Simulation summary

According to r2SCAN, scandium indium nitride (Sc2InN) (P6_3/mmc) has a V_zz(Sc) of 1.18 ×10²¹ V/m², an EFG asymmetry parameter η at the Sc site of 0.00, a Sc quadrupolar coupling constant C_Q (absolute value) of 6.30 MHz, a highest ν_NQR(Sc) of 1.35 MHz, a V_zz(In) of -28.6 ×10²¹ V/m² and an EFG asymmetry parameter η at the In site of 0.00.
At the r2SCAN+U level, Sr4Ca4CuCo7O24 (Cm) shows a calculated E_gap of 0.0 eV.